crystal  symmetry  functional  result
In₅CoLa  P4/mmm  linear response in PBEsol  electron-phonon coupling λ 0.21
TiLuO₃ perovskite  -  r²SCAN+U  density 7.97 g/cm³; energy above competing phases -10 meV/atom